Computed values

We ran DFT (PBEsol) on Pb₂TiHfO₆ (P4mm) and found that its enthalpy of formation is -2.52 eV atom⁻¹.

When NbTa₂Ge₂Si₄ (C2) is calculated with DFT (PBE), the enthalpy of formation is -0.41 eV atom⁻¹.

We ran DFT (r2SCAN) on ordered PbS₀.₅Te₀.₅ (P4/mmm) and found that its enthalpy of formation is -0.50 eV atom⁻¹.

When WCo₂ (I4/mmm) is calculated with PET-OMat-S (machine-learned potential), the enthalpy of formation is 0.13 eV atom⁻¹.

When CoFe (C2/m) is calculated with DFT (r2SCAN) (remark: doubtful: it includes the strain energy of another functional's geometry), the enthalpy of formation is -0.16 eV atom⁻¹.

When PtAgCuAl (F-43m) is calculated with MS2, the enthalpy of formation is -0.31 eV atom⁻¹.

We ran PET-MAD-S 1.6 (machine-learned potential) on ordered AgGa₁.₅Al₁.₅ (P-4m2) and found that its enthalpy of formation is 0.06 eV atom⁻¹.

We ran DFT (r2SCAN) on B2 ThP and found that its enthalpy of formation is -1.31 eV atom⁻¹. In the lab, ThP (Fm-3m) shows a formation enthalpy of -83.2 kcal/mol (single crystal, 298 K).